freestanding (010)-oriented Hf0.5Zr0.5O2 thin film 3 cation layers thick, cut from the ferroelectric orthorhombic Pca2_1 phase, clean slab, c as the polar axis, Hf layers alternating with Zr layers by r²SCAN+rVV10 (remark: not checked against measurements; it may have no barrier to the lower form; only metastable) => effective coordination number CN_eff for cation plane 1, starting from the termination with the higher vacuum level 4.5, effective coordination number CN_eff for cation plane 2, starting from the termination with the higher vacuum level 6.7, effective coordination number CN_eff for cation plane 3, starting from the termination with the higher vacuum level 5.4
freestanding (010)-oriented HfO2 thin film 6 cation layers thick, cut from the ferroelectric orthorhombic Pca2_1 phase, polar axis along c, 2 NH3 adsorbed on each surface per 26 Å² cell by r²SCAN+rVV10 (remark: not checked against measurements) => eff. coordination no., cation layer 1 from the surface, avg. of both faces 6.8, eff. coordination no., cation layer 2 from the surface, avg. of both faces 6.8, eff. coordination no., cation layer 3 from the surface, avg. of both faces 6.8